First-principles data

Formula; Case; Method; Remark; Adsorption energy E_ads (negative = exothermic) [eV]
adsorbed SiHCl3 on bare amorphous InGaZnO4; molecular adsorption, coverage 0.86 nm⁻²; ωB97M-V//r2SCAN+rVV10; "not checked against measurements; partly dissociated, with a bond stretched by over 18%; one small patch, and a learned potential made the glass; at best metastable, as a reacted form is lower in r2SCAN+rVV10"; -1.40